Crystal	Symmetry	System	Theory	Remark	Result
HfO8Si3	No. 5	[001] axis strained uniaxially by -1.6%	PBE	-	volume 18 Å^3/atom
zinc-blende Si0.5Ge0.5	-	-	r²SCAN	doubtful: it includes the strain energy of another functional's geometry	formation enthalpy 0.0 eV/atom
AsN4ScY2	No. 25	-	PBE	-	a-axis lattice constant 3.923 angstrom; cell parameter along the b axis 4.760 angstrom; lattice parameter c 6.686 angstrom; density 4.704 g/cm3; average nearest-neighbour interatomic distance 2.211 angstrom; d_min(N–first shell) 2.169 angstrom
ordered Hf0.5Zr0.5Se2	-	2D sheet	LDA	-	IP 5.7 eV